DFT results

When MgCdPb2O6 in R3 is calculated with HSE06, the calculated bandgap is 1.54 eV. We ran PBE on trigonal GeSSe in P3m1, #156 and found that its density of electronic states g(E) within roughly 0.2 eV on either side of the Fermi level is 0.185 states/eV per atom. We ran PBE on trigonal TaCr2MoCN3 in P3m1, #156 and found that its density of states at the Fermi level is 0.384 states/eV per atom. When fcc Fe in Fm-3m is calculated with EAM (force field) (remark: not the ground state), the Hill shear modulus is 28.67 GPa, the E_VRH is 78.58 GPa, the C11 is 105.6 GPa, the C12 is 98.76 GPa, the C44 is 80.00 GPa and the Poisson's ratio (Voigt–Reuss–Hill average) is 0.370. When Fe (Fm-3m) is measured, the Young's modulus is 120 GPa (austenite (fcc), 1185 K, dynamic technique), the C11 is 154 GPa (γ (fcc), single crystal, 1428 K, adiabatic, approximate), the C12 is 122 GPa (fcc, 1428 K) and the C44 is 77 GPa (fcc, 1428 K). When Fe (bcc, Im-3m) is measured, the shear modulus is 83 GPa. When Fe (phase not stated) is measured, the Poisson's ratio is 0.284 (120 K). We ran HSE06@PBE on a 2D form of W2MoS3Se3 (uniaxially strained in-plane by +2.4%, normal to a shortest lattice vector, remaining dimensions unchanged) (remark: doubtful) and found that its CBM depth below vacuum is 3.33 eV. We ran PBEsol on rhombohedral Co4AgPdSn2 in R3m, #160 and found that its density of electronic states g(E) within roughly 0.2 eV on either side of the Fermi level is 1.344 states/eV per atom, its spin polarization P close to the Fermi level is -71.07 % and its highest spin moment of any atom is 1.594 μB. When tetragonal BiLiOS in P4/nmm, #129 is calculated with vdW-DF-cx, the average volume per atom is 16.7 A^3/atom. We ran MS2 on tetragonal Hf3TiCN3 in P4mm, #99 (under biaxial strain of -1% in the (110) plane) and found that its density of electronic states g(E) within roughly 0.2 eV on either side of the Fermi level is 0.305 states/eV per atom. We ran SevenNet-0 (machine-learned potential) on orthorhombic Ag3Cu3Sn2 in Amm2, #38 and found that its lowest zone-centre optic mode frequency (negative when imaginary) is 33.20 cm^-1. We ran rigid-ion Morse (force field) on tetragonal Ba2ZrSnO6 in P4/mmm, #123 and found that its C44 is 89.41 GPa, its Poisson's ratio (Voigt–Reuss–Hill average) is 0.254, its longitudinal acoustic velocity (polycrystalline average) is 6.659 km/s, its shear sound speed (polycrystalline) is 3.824 km/s and its ΘD (elastic) is 519.6 K. We ran PET-OMat-S (machine-learned potential) on ScGaAl6N8 in C2/m (+0.75% biaxial strain in the (100) plane) and found that its average volume per atom is 9.1 A^3/atom. When Mg6N2PSb in P4/mmm (-1.2% uniaxial strain along [110]) is calculated with PBEsol, the energy difference ΔE with respect to the unstrained lattice is 1.268 meV per atom and the σ_uniaxial (tensile > 0) is -2.185 GPa. When tetragonal MnCo4Ni3 in P-4m2, #115 is calculated with SCAN, the density of electronic states g(E) within roughly 0.2 eV on either side of the Fermi level is 0.700 states/eV per atom, the spin polarization P close to the Fermi level is -52.96 % and the highest spin moment of any atom is 3.351 μB. We ran PBEsol on monoclinic GeSi2N4 in Pm, #6 (+0.8% axial strain in the [001] direction) and found that its average electron effective mass is 0.42 m₀. We ran r²SCAN on monoclinic MnGeSb2TeSe4 in Cm, #8 and found that its mean distance between the manganese site and the 6 closest atoms is 2.819 angstrom. When monoclinic Mg2NiZn7O10 in Cm, #8 is calculated with PBE+U, the lattice parameter along the a axis is 5.708 angstrom, the unit-cell parameter b is 3.282 angstrom, the unit-cell parameter c is 26.33 angstrom and the ∠(a, c) of the conventional cell is 90.70 degrees. When hexagonal InAlO3 in P6_3/mmc, #194 is calculated with LDA, the average volume per atom is 10.7 A^3/atom. When NaCl-type strontium oxide is calculated with PBE+D4, the ΔE (vs. P63/mmc phase) is -90.81 meV per atom. When monoclinic TaVH in Cm, #8 (under biaxial strain of +1.5% in the (001) plane) is calculated with PBEsol, the longest H bond length in the first coordination shell is 1.973 angstrom and the strain perpendicular to the (001) plane is -2.386 %. When hexagonal chromium diphosphide in P6/mmm, #191 is calculated with PET-OMat-S (machine-learned potential) (remark: not the ground state), the formation energy from the elements is 0.46 eV per atom. When orthorhombic RuFe in Cmmm, #65 (at 12 gigapascals) is calculated with PBEsol, the calculated bandgap is 0.00 eV. When tetragonal TiMoC in I-4m2, #119 (+1% (001) biaxial strain, out-of-plane dimension fixed) is calculated with PET-OMat-S (machine-learned potential), the energy difference ΔE with respect to the unstrained lattice is 4.368 meV per atom and the avg. in-plane stress (+ = tension) is 5.192 GPa. We ran PBE on PbHgSeTe in R3m and found that its density of electronic states g(E) within roughly 0.2 eV on either side of the Fermi level is 0.268 states/eV per atom and its average Fermi velocity is 5.986 10⁵ m/s. We ran HSE06@PBE on orthorhombic In2AlN3 in Imm2, #44 and found that its calculated Eg^dir is 1.576 eV.